First-principles data

r2SCAN+U shifted to the HSE06 gap run on RbMn(CO3)2 (P-1) finished: refractive index n for 589 nm light polarised at 43° to the c axis = 1.56, refractive index n for 589 nm light polarised at 47° to the c axis = 1.85, refractive index at 589 nm in a direction 21° from the a axis = 2.00